Simulation summary

Q: What does transition-state theory with Eckart tunneling on PBE0-D3(BJ)//ωB97X-D3(BJ) give for the gas-phase ligand exchange SiHCl3 + Si(CH3)3(N(CH3)2) → SiCl3N(CH3)2 + SiH(CH3)3 (remark: not checked against measurements)?
A: The log10 rate constant (cm3 molecule-1 s-1, 100 °C, high-P limit) is -29.7, the log10 rate constant (cm3 molecule-1 s-1, 200 °C, high-P limit) is -27.0, the log10 rate constant (cm3 molecule-1 s-1, 300 °C, high-P limit) is -25.1 and the log10 rate constant (cm3 molecule-1 s-1, 400 °C, high-P limit) is -23.8.

Task: estimate the transition-state theory with Eckart tunneling on r2SCAN-D4//ωB97X-D3(BJ) result for the gas-phase conversion of Ta(NH2)I4 to Ta(NH2)2I3 via protonolysis by NH3 with release of HI (remark: the same calculation in ωB97M-V missed its lab check on rates).
Answer: log10 rate constant (cm3 molecule-1 s-1, 100 °C, high-P limit) -14.8, log10 rate constant (cm3 molecule-1 s-1, 200 °C, high-P limit) -14.6, log10 rate constant (cm3 molecule-1 s-1, 300 °C, high-P limit) -14.4 and log10 rate constant (cm3 molecule-1 s-1, 400 °C, high-P limit) -14.2